Compound  Space group  Theory  Result
Ga2Fe7Y3  R-3m, rhombohedral  DFT-r2SCAN  V/N 16.2 Å^3/atom
YGdP2  R-3m, rhombohedral  DFT-r2SCAN  spontaneous magnetization 0.87 T; degree of spin polarisation at the Fermi energy 48 %
NpCd2I8  C2/m, monoclinic  r2SCAN+rVV10  net spin moment 0.00 μB per atom
Ir2WNb  P4/mmm, tetragonal  DFT-r2SCAN  shear modulus G 153 GPa; Young modulus 396 GPa; lateral contraction ratio ν 0.29; density 17.9 g/cc; incompressibility K 316 GPa; universal anisotropy index (5G_V/GR + KV/KR − 6) 0.93
Ga8AuMg2  P4/mmm, tetragonal  DFT-r2SCAN  shear modulus G 6.2 GPa; Young modulus 18.1 GPa; lateral contraction ratio ν 0.45; density 6.66 g/cc; incompressibility K 62.5 GPa; universal anisotropy index (5G_V/GR + KV/KR − 6) 6.7
Ni4Pr3Ge4  Immm, orthorhombic  DFT-r2SCAN  interband ε2 at 3 eV 9.6; interband ε2 at 5 eV 9.1
GaCu5Zr6  Immm, orthorhombic  DFT-r2SCAN  density of states at the Fermi energy 0.73 per eV per atom
W2TaAlO8  P2/c, monoclinic  r2SCAN+U  electron m* (∥ b) 0.76 m0; effective mass of conduction electrons along a direction inclined 9° to the reciprocal lattice vector a* 2.9 m0; me* at 9° from c 9.8 m0
C19H16O3  P-1, triclinic  r2SCAN+rVV10  conduction-band density-of-states effective mass 6.5 m0; effective density of states in the conduction band at 300 K 4.2e+20 cm^-3; energy separation to the next conduction band 0.34 eV; valence-band hole effective mass 3.3 m0; density of states effective mass of holes 4.3 m0; effective density of states in the valence band at 300 K 2.2e+20 cm^-3
AcLiNI  R3m, rhombohedral  r2SCAN+rVV10 shifted to the HSE06 gap  refractive index at 589 nm (E ⊥ c) 2.50; index of refraction along c at a wavelength of 589 nm 2.24
SnPuCsTe3  P2_1/m, monoclinic  r2SCAN+rVV10  spontaneous magnetization 0.24 T
BaMg6Zn6  Immm  DFT-r2SCAN  mean atoms-in-molecules (AIM) charge on Ba 0.90 e; mean atoms-in-molecules (AIM) charge on Zn -1.32 e
Mg3MnAu4  P4/mmm  r2SCAN+SOC  anisotropy constant K -2.52 MJ/m³; E_MCA -2.2 meV per magnetic atom; spin magnetisation 0.37 T
Fe4B6O12S  Cm, monoclinic  r2SCAN+U  net spin moment 0.00 μB per atom
CuAsTe2  Pnma, orthorhombic  r2SCAN+rVV10  avg. Bader vol. (As) 24.4 Å^3; avg. Bader vol. (Cu) 16.1 Å^3; avg. Bader vol. (Te) 32.9 Å^3
AlGa4Pt3La2  P-4m2, tetragonal  DFT-r2SCAN  ħω_p 4.35 eV; rms electron group velocity at EF 5.13 ×10⁵ m/s; ρ0λ product 14.5 ×10⁻¹⁶ Ω m²; lowest free-carrier plasma energy 2.68 eV; maximum plasma frequency 4.98 eV; resistivity–mean free path product along the best axis 11.2 ×10⁻¹⁶ Ω m²
SnCrSeF2  P4/mmm, tetragonal  DFT-r2SCAN  R at λ = 450 nm 47 %; R at λ = 550 nm 49 %; R at λ = 633 nm 48 %; R at λ = 650 nm 48 %
AuAg2RhBa6  P2_1/c, monoclinic  DFT-r2SCAN  mean atoms-in-molecules (AIM) charge on Ba 1.02 e; mean atoms-in-molecules (AIM) charge on Rh -1.85 e; mean atoms-in-molecules (AIM) charge on Ag -1.41 e; mean atoms-in-molecules (AIM) charge on Au -1.44 e
InCoF5  C2/c, monoclinic  r2SCAN+U  hole effective mass mh* at 6° from the (100) normal 45 m0
LaYAu2Si2  P-3m1  DFT-r2SCAN  C11 203 GPa; C12 74.4 GPa; C13 68.8 GPa; C33 114 GPa; C44 49.4 GPa; C14 6.8 GPa
InRh4Sb3  Pm, monoclinic  DFT-r2SCAN  worst-axis ρ0λ 61.2 ×10⁻¹⁶ Ω m²
YSn2Se4  Cmcm  r2SCAN+rVV10  calculated VBM–CBM gap 0.00 eV
RuCuBi2O6  P2_1/c, monoclinic  r2SCAN+U  maximum sphere-projected spin moment 1.39 Bohr magnetons; average spin splitting in the highest 1 eV of occupied states 0.041 eV; avg. spin splitting (CBM to CBM + 1 eV) 0.030 eV; ΔE (lowest non-altermagnetic order minus lowest altermagnetic order) 11 meV per magnetic atom
CuIrSrGe2  I-4m2, tetragonal  DFT-r2SCAN  mean atoms-in-molecules (AIM) charge on Sr 1.40 e; mean atoms-in-molecules (AIM) charge on Ir -1.02 e; mean atoms-in-molecules (AIM) charge on Cu 0.01 e; mean atoms-in-molecules (AIM) charge on Ge -0.19 e